Computed values

the reaction Al(CH3)3F* → Al(CH3)3* + F* on Mo(321); harmonic transition-state theory on rev-vdW-DF2 (remark: this method missed its lab check on barriers; only an estimate, as no saddle converged); log10 of the backward rate constant in s⁻¹ (300 °C, per site at unit coverages) 2.4